DFT results

crystal, space group, case, theory, V/N [Å³ per atom]
Hg2CdTe3, #44, -1.2% biaxial strain in the (001) plane, Stillinger-Weber (force field), 33.5